DFT results

We ran DFT (PBE) on a two-dimensional structure of WMoTe4 and found that its mean in-plane Young's modulus of the sheet is 81.96 N/m.
We ran DFT (PBEsol) on a two-dimensional structure of ZrS2 (zirconium disulfide) and found that its mean in-plane Young's modulus of the sheet is 75.65 N/m.
When a two-dimensional structure of WS2 (tungsten disulfide) is calculated with DFT-LDA, the mean in-plane Young's modulus of the sheet is 152.5 N/m.
When a two-dimensional structure of MoSTe is calculated with Stillinger-Weber (force field), the mean in-plane Young's modulus of the sheet is 75.24 N/m.
When a two-dimensional structure of InSe (indium monoselenide) is calculated with DFT (PBE), the mean in-plane Young's modulus of the sheet is 47.07 N/m.
When a two-dimensional structure of CuCl (copper(I) chloride) is calculated with GFN1-xTB (tight binding), the mean in-plane Young's modulus of the sheet is 28.11 N/m.
When a two-dimensional structure of WO2 (tungsten dioxide) is calculated with r2SCAN meta-GGA, the mean in-plane Young's modulus of the sheet is 248.2 N/m.
We ran DFT (PBEsol) on a two-dimensional structure of GeSSe (remark: doubtful) and found that its mean in-plane Young's modulus of the sheet is 26.86 N/m.
When a two-dimensional structure of CdZnI4 is calculated with rev-vdW-DF2, the mean in-plane Young's modulus of the sheet is 25.47 N/m.
We ran SevenNet-0 (machine-learned potential) on a two-dimensional structure of ScCl3 (scandium chloride) and found that its mean in-plane Young's modulus of the sheet is 16.14 N/m.
When a two-dimensional structure of Al2SeS is calculated with PET-MAD-S 1.6 (machine-learned potential), the mean in-plane Young's modulus of the sheet is 80.30 N/m.
When a sheet of ZrSSe is calculated with DFT-LDA, the mean in-plane Young's modulus of the sheet is 72.01 N/m.
When a two-dimensional structure of GaN (gallium nitride) is calculated with SevenNet-0 (machine-learned potential), the mean in-plane Young's modulus of the sheet is 81.68 N/m.
We ran DFT-LDA on a sheet of C and found that its mean in-plane Young's modulus of the sheet is 337.7 N/m.
We ran PET-OMat-S (machine-learned potential) on a two-dimensional structure of Bi2Se2Te and found that its mean in-plane Young's modulus of the sheet is 44.33 N/m.
When a sheet of InTe is calculated with DFT (PBE), the mean in-plane Young's modulus of the sheet is 19.95 N/m.
When a two-dimensional structure of AlBAs2 is calculated with DFT (PBEsol), the mean in-plane Young's modulus of the sheet is 72.61 N/m.
When a two-dimensional structure of CrOCl (chromium(III) oxychloride) is calculated with DFT (PBEsol), the mean in-plane Young's modulus of the sheet is 133.4 N/m and the largest spin moment on one atom is 2.376 μB.
We ran r2SCAN meta-GGA on a two-dimensional structure of Pb2NBr and found that its mean in-plane Young's modulus of the sheet is 42.19 N/m.
We ran r2SCAN meta-GGA on a two-dimensional structure of CdI2 (cadmium iodide) and found that its mean in-plane Young's modulus of the sheet is 24.43 N/m.
When a sheet of SrBi2Te4 is calculated with PET-OMat-S (machine-learned potential), the mean in-plane Young's modulus of the sheet is 60.11 N/m.
We ran DFT (PBEsol) on a two-dimensional structure of WSe2 (tungsten diselenide) and found that its mean in-plane Young's modulus of the sheet is 126.1 N/m.
When a two-dimensional structure of GaTe (gallium telluride) is calculated with DFT (PBEsol), the mean in-plane Young's modulus of the sheet is 58.75 N/m.
We ran MACE-MPA-0 (machine-learned potential) on a two-dimensional structure of GeSb2SeTe3 and found that its mean in-plane Young's modulus of the sheet is 52.30 N/m.